r2SCAN on HSE06 geometries gives V(O)-Sn(Hf) in baddeleyite-type hafnium oxide (charge +1, spin 1/2, on the O site with 3 Hf at a mean 2.08 Å, about C1 symmetry, nucleus: O with 3 Hf at 2.14 to 2.21 Å and 1 Sn at 2.18 Å, 2.18 Å from the atom with the most spin) (remark: this charge is never the stable one) a quadrupole coupling eQVzz/h of ¹⁷O of -2.28 MHz and a net spin on the atom (in its Voronoi cell) of 0.091 electrons. r2SCAN on HSE06 geometries gives the point defect Fe(Zr) in m-zirconia (charge 0, spin 2, about C1 symmetry, nucleus: O with 1 Fe at 2.03 Å and 2 Zr at 2.08 to 2.14 Å, 2.03 Å from the atom with the most spin) (remark: the ground state is unsure) a quadrupole coupling eQVzz/h of ¹⁷O of -2.61 MHz and a net spin on the atom (in its Voronoi cell) of 0.180 electrons. r2SCAN on HSE06 geometries predicts that V(Al)-Ge(Al) in α-alumina (R-3c) (charge +1, spin 3/2, about C3 symmetry, nucleus: O with 3 Al at 1.87 to 1.94 Å, with the most spin, mean of 3 alike) (remark: a state with opposed spins is lower; the ground state is unsure) has a quadrupole coupling eQVzz/h of ¹⁷O of -11.9 MHz and a net spin on the atom (in its Voronoi cell) of 0.725 electrons. r2SCAN on HSE06 geometries predicts that the point defect Al(Si) in hafnium silicate (I4_1/amd) (charge 0, spin 1/2, about Cs symmetry, nucleus: O with 1 Al at 1.82 Å and 2 Hf at 2.20 to 2.35 Å, with the most spin) (remark: a lower, rearranged state exists) has a quadrupole coupling eQVzz/h of ¹⁷O of -11.1 MHz and a net spin on the atom (in its Voronoi cell) of 0.675 electrons. r2SCAN on HSE06 geometries predicts that the point defect Cu(Hf) in ordered Hf0.5Zr0.5O2 (Pc) (polar orthorhombic phase, Hf and Zr in alternate (001) planes, charge +1, spin 2, about C1 symmetry, nucleus: O with 1 Cu at 1.98 Å, 2 Zr at 2.14 to 2.34 Å and 1 Hf at 2.24 Å, 1.98 Å from the atom with the most spin) (remark: this charge is never the stable one; a lower, rearranged state exists) has a quadrupole coupling eQVzz/h of ¹⁷O of -4.13 MHz and a net spin on the atom (in its Voronoi cell) of 0.191 electrons. r2SCAN on HSE06 geometries predicts that the point defect Au(Ga) in IGZO (P2/m) (Ga and Zn ordered in rows, charge +1, spin 1/2, about Cs symmetry, nucleus: O with 2 Zn at 2.00 Å, 1 Ga at 2.10 Å and 1 Au at 2.24 Å, with the most spin) has a quadrupole coupling eQVzz/h of ¹⁷O of -9.11 MHz and a net spin on the atom (in its Voronoi cell) of 0.463 electrons. r2SCAN on HSE06 geometries gives F(O)-Al(Si) in low quartz (silica) (charge -1, spin 1/2, about C1 symmetry, nucleus: O with 1 Si at 1.57 Å and 1 Al at 1.72 Å, 3.76 Å from the atom with the most spin) (remark: this charge is never the stable one) a quadrupole coupling eQVzz/h of ¹⁷O of -3.60 MHz and a net spin on the atom (in its Voronoi cell) of 0.014 electrons. r2SCAN on HSE06 geometries predicts that V(Si)-O(C) in 4H-silicon carbide (4H polytype, charge -1, spin 1/2, on the hexagonal site of C and the quasi-cubic site of Si, about C1 symmetry, nucleus: O with 3 Si at 1.83 Å, part of the defect, 3.52 Å from the atom with the most spin) has a quadrupole coupling eQVzz/h of ¹⁷O of 6.88 MHz and a net spin on the atom (in its Voronoi cell) of 0.003 electrons.